{"compound": "dimolybdenum nitride", "space_group": "P-31m", "system": "lattice fixed to that of Nb2N", "method": "LAK", "density of states within about 0.2 eV of the Fermi energy [states/eV per atom]": 0.712}
{"compound": "MoNi5", "space_group": "Cmmm", "method": "AM05", "density of states within about 0.2 eV of the Fermi energy [states/eV per atom]": 0.911}
{"compound": "tungsten mononitride", "space_group": "Pnma", "method": "HISS", "density of states within about 0.2 eV of the Fermi energy [states/eV per atom]": 0.256}
{"compound": "TiIr2Au", "space_group": "P4/mmm", "method": "PBEsol", "density of states within about 0.2 eV of the Fermi energy [states/eV per atom]": 0.659, "⟨v_F⟩ [10⁵ m/s]": 3.699, "Hill shear modulus [GPa]": 139.6, "polycrystalline Young's modulus (Hill) [GPa]": 358.4, "elastic tensor component C11 [GPa]": 414.0, "elastic tensor component C12 [GPa]": 196.6}
{"compound": "Ga2NiFe5", "space_group": "I4/mmm", "method": "r2SCAN+rVV10", "density of states within about 0.2 eV of the Fermi energy [states/eV per atom]": 0.545, "spin polarization P close to the Fermi level [%]": -55.68, "highest spin magnetic moment among all atomic sites [Bohr magnetons]": 2.677}
{"compound": "Ta2WAl", "space_group": "Fm-3m", "method": "PBEsol", "density of states within about 0.2 eV of the Fermi energy [states/eV per atom]": 1.116, "⟨v_F⟩ [10⁵ m/s]": 2.737, "elastic tensor component C11 [GPa]": 201.6, "elastic tensor component C12 [GPa]": 217.3, "elastic tensor component C44 [GPa]": 89.38, "ħω_p (directional average) [eV]": 4.591}
{"compound": "InPd3", "space_group": "Pm-3m", "method": "LDA", "density of states within about 0.2 eV of the Fermi energy [states/eV per atom]": 0.811, "⟨v_F⟩ [10⁵ m/s]": 3.587}
{"compound": "TiIrGa5", "space_group": "P4/mmm", "method": "r2SCAN+SOC", "density of states within about 0.2 eV of the Fermi energy [states/eV per atom]": 0.433}
{"compound": "GaCuNiSr", "space_group": "R3m", "method": "HSE03", "density of states within about 0.2 eV of the Fermi energy [states/eV per atom]": 0.492, "⟨v_F⟩ [10⁵ m/s]": 6.481}
{"compound": "AlW2", "space_group": "P63/mmc", "method": "r2SCAN", "density of states within about 0.2 eV of the Fermi energy [states/eV per atom]": 0.640, "ħω_p (directional average) [eV]": 5.077, "intraband plasma frequency ω_p (E ∥ ab) [eV]": 5.022, "Drude plasma frequency for light polarized along c [eV]": 5.184, "⟨ρλ⟩ (orientational average) [10⁻¹⁶ Ω m²]": 9.699, "resistivity–mean free path product in the basal plane [10⁻¹⁶ Ω m²]": 9.545}
{"compound": "GaCo2Ge", "space_group": "Fm-3m", "system": "(001)-plane biaxial strain: +4.5%, cell clamped out of plane", "method": "rev-vdW-DF2", "density of states within about 0.2 eV of the Fermi energy [states/eV per atom]": 0.477, "⟨v_F⟩ [10⁵ m/s]": 4.186, "spin polarization P close to the Fermi level [%]": 26.33, "highest spin magnetic moment among all atomic sites [Bohr magnetons]": 0.671, "ΔE vs. the undeformed cell [meV per atom]": 50.02, "average in-plane stress (tensile positive) [GPa]": 13.53}
{"compound": "NiY2P", "space_group": "Amm2", "method": "optB88-vdW", "density of states within about 0.2 eV of the Fermi energy [states/eV per atom]": 0.844, "⟨v_F⟩ [10⁵ m/s]": 2.269, "ħω_p (directional average) [eV]": 2.724, "⟨ρλ⟩ (orientational average) [10⁻¹⁶ Ω m²]": 20.29}